β-Si$_{3}$N$_{4}$(0001) substrate with reactive-site densities of 6.0 NH$_{2}$/nm² and 6.0 NH/nm², reaction N-SiH2(NEt2)* + H → N-SiH2* + HNEt2 (ligand's removal by a hydrogen atom; following N-H* + SiH2(NEt2)2 → N-SiH2(NEt2)* + HNEt2; the grafted Si is bonded to one NH of the surface), surface supercell of 1.50 nm² | HSE06-D3(BJ)//r²SCAN+rVV10 with a CCSD(T) cluster correction (remark: not checked against measurements; the saddle covers only part of the step) | transition-state energy relative to the adsorbed state: 0.54 eV | transition state energy with respect to the isolated reactants: 0.55 eV
nickel silicide (NiSi$_{2}$) (Fm$\bar{3}$m), Si self-interstitial (Si$_{i}$) | r²SCAN (remark: this method missed its lab check on diffusion in compounds; its lowest form is Si on Ni's site plus Ni interstitial) | activation barrier for hopping: 0.96 eV | activation energy for migration, measured from the lowest-lying metastable configuration on the path: 0.51 eV
dissociative attachment process e + AsO$_{2}$Cl → O⁻ + AsOCl in the gas phase | r²SCAN-D4//ωB97X-D3(BJ) (remark: not checked against measurements) | thermochemical onset at 0 K: 1.46 eV
amorphous In-Ga oxide (In:Ga = 3:1), O vacancy (charge +1; the missing O was bonded to 3 In; nearest metals In at 2.1 Å, In at 2.3 Å, In at 2.4 Å, In at 2.8 Å and Ga at 3.7 Å) | HSE06 on r²SCAN geometries (remark: not checked against measurements; a learned potential made the glass; it may ionize in a larger cell; this form is never the stable one in HSE06) | standard deviation of the complete electron paramagnetic resonance line shape from hyperfine coupling to indium, gallium and hydrogen nuclei: 160.7 mT | rms EPR linewidth ΔB$_{rms}$ (whole pattern, In, Ga and H hyperfine structure, top-contributing nucleus left out): 85.5 mT | spin participation ratio (as a fraction of a cell of about 180 atoms): 0.076
amorphous SiO$_{2}$ with 4.1 OH per 100 Å² of surface, WCl5 adsorbed on a full inhibitor layer of acetic acid (bound by AcOH + OH* → C2H3O2* + H2O; 3.4 per nm²), less one molecule per cell,, A = 1.45 nm², P = 10 Pa | transition-state theory on r²SCAN+rVV10 (remark: not checked against measurements; one patch of a glass that a learned potential made; the slab has a lower form; with estimated vibrations) | log10 θ$_{eq}$ of the intact molecule at 400 °C, neglecting reactions: -4.3
fluorinated α-Al2O3(0001), with 5.1 terminal F and 5.1 bridging F per nm² | PBEsol ΔSCF on r²SCAN+rVV10 geometries (remark: its lab check passed, but had no case like this; its calibration, in a metal, may not carry over) | Al 2p3/2 binding energy (interior line, about 6 Å deep, referenced to the vacuum level, calibrated to one measured line): 82.32 eV
the gas-phase dissociative ionization e⁻ + RuBr2(CO)2 → RuBr2(CO)⁺ + CO + 2 e⁻ | CCSD(T)//ωB97X-D3(BJ) (remark: not checked against measurements; a ground state's spin is unsure) | thermochemical onset at 0 K: 10.68 eV
Al (Fm$\bar{3}$m), Mo_Al + H_i defect complex, supercell of 108 sites, pair distance 4.35 Å, 1 shared host neighbour, H with 4 neighbouring Al | r²SCAN | nearest H–Al separation: 1.84 Å
HfO$_{2}$:Al (Pca2₁, 12.5% cation-site substitution, 3.12% of O sites vacant for charge balance), (001) film, biaxial strain ε = +2%, one quasi-random cation arrangement in a Hf$_{28}$Al$_{4}$O$_{62}$ cell | GGA-PBEsol (remark: not checked against measurements; a more distorted form of the stress-free polar phase is lower) | cell parameter a: 5.348 Å | unit-cell parameter b: 5.076 Å | lattice constant c: 4.974 Å
rock salt GaN with Mg on 25% of the cation sites and Si on 25% of the cation sites, stress-free, one quasi-random Ga24Mg12Si12N48 cell | HSE06 on r²SCAN+rVV10 geometries (remark: not checked against measurements) | valence-band-edge shift from the wurtzite phase, referenced to the anions: -0.19 eV | conduction band minimum relative to that of the wurtzite phase, anion-aligned: -0.26 eV
aluminum phosphide (AlP) (F$\bar{4}$3m), perfect 0° (screw) dislocation, Burgers vector 1/2⟨110⟩, line along ⟨110⟩, core structure: glide set, reconstructed with a double period, dipole array with cores 19 Å apart | HSE06 on r²SCAN geometries (remark: the same calculation in r2SCAN missed its lab check) | core energy relative to the lowest-energy core structure in r2SCAN: 0.036 eV/Å
diamond cubic Si (Fd$\bar{3}$m), Pt substitutional (Pt$_{Si}$), charge -1, spin 1/2, about C1 symmetry, nucleus: Si with 1 Pt at 2.34 Å and 3 Si at 2.34 to 2.38 Å, 2.34 Å from the atom with the most spin | PBEsol on HSE06 geometries (remark: not the lowest state that a search found; the ground state is unsure; rough, as it's sensitive to the k-mesh; the isotropic part lacks core polarization) | isotropic HFCC of ²⁹Si: -52.9 MHz | ²⁹Si dipolar hyperfine coupling T (A∥ = a$_{iso}$ + 2T): -13.0 MHz
interstitial-site C at the 86° asymmetric boundary joining (8 $\bar{9}$ 1 5) and (4 $\bar{3}$ $\bar{1}$ $\bar{1}$5) grain surfaces in Ru (hcp), site 62 of 84, sorted from most to least stable with an ML potential, 0.97 solute atoms nm⁻² | LAK + Landauer transport (remark: the same calculation in r2SCAN missed its lab check on pure metals' clean boundaries) | solute-induced increase in specific grain boundary resistance: 0.029 fΩ m² | resistance–area product (RA): 0.851 fΩ m² | R̄ (incident from (8 $\bar{9}$ 1 5) grain): 55.4 % | R̄ (incident from (4 $\bar{3}$ $\bar{1}$ $\bar{1}$5) grain): 61.2 % | area-normalised Landauer conductance, G/A: 0.6855 ×10¹⁵ S/m²
cubic diamond (C), Mg substitutional (Mg$_{C}$), q = +1, S = 3/2, without phonon–carrier scattering, n$_{def}$ = 1×10²⁰ cm⁻³ | HSE06 (partly with r²SCAN force constants) + T-matrix and Boltzmann transport (remark: the same calculation in r2SCAN missed its lab check on dopants that give free carriers; leaves out scattering by the defect's spin or reorientation; from a small supercell, whose images affect the defect strongly) | mean phonon scattering rate at 4 THz due solely to defect-induced IFC changes: 1.3 ns⁻¹ | mean phonon scattering rate at 6 THz due solely to defect-induced IFC changes: 20 ns⁻¹ | mean phonon scattering rate at 8 THz due solely to defect-induced IFC changes: 570 ns⁻¹ | mean phonon scattering rate at 12 THz due solely to defect-induced IFC changes: 60 ns⁻¹ | mean phonon scattering rate at 16 THz due solely to defect-induced IFC changes: 120 ns⁻¹ | mean phonon scattering rate at 24 THz due solely to defect-induced IFC changes: 110 ns⁻¹
bare Mo(110), reaction [C4H10O3P]* + Ru(tmm)(CO)3 → [C4H10O3P]Ru(tmm)(CO)2* + CO (Ru(tmm)(CO)3 = tricarbonyl(trimethylenemethane)ruthenium) at a full inhibitor layer of butylphosphonic acid (bound by BuPO3H2 → PC4H10O3* + ½ H2; 5.9 per nm²), less one molecule per cell,, 1.54 nm² cell, gas at 10 Pa | transition-state theory on rev-vdW-DF2//r²SCAN+rVV10 (remark: not checked against measurements; from a constrained structure, not a true saddle; the final products' energy is unknown; the reference layer relaxed to a lower form; with estimated vibrations) | common logarithm of the net per-site reaction rate in s⁻¹ at 150 °C, competition from other reactions ignored: -61.8 | common logarithm of the net per-site reaction rate in s⁻¹ at 250 °C, competition from other reactions ignored: -50.5 | common logarithm of the net per-site reaction rate in s⁻¹ at 350 °C, competition from other reactions ignored: -42.8
gas-phase reaction Ir(acac) + NH$_{3}$ → IrH(acac)(NH$_{2}$), acac: acetylacetonate | r²SCAN-D4//ωB97X-D3(BJ) (remark: the same calculation in ωB97M-V missed its lab check on transition metals' reaction enthalpies) | enthalpy change of the reaction at 298 K: -218.8 kJ/mol